Calculated properties

DFT-HSE06 run on wurtzite ZnO (P63mc), Hf on Zn's site, charge +2 finished: distance between Hf and its 3 nearest O neighbours = 1.96 angstrom, Hf–O bond-stretching force constant (3 nearest O neighbours) = 18.0 eV/Å², separation between hafnium and its 4th closest neighboring oxygen atom = 1.96 angstrom, spring constant along the line from hafnium to the 4th closest oxygen atom = 17.1 eV/Å²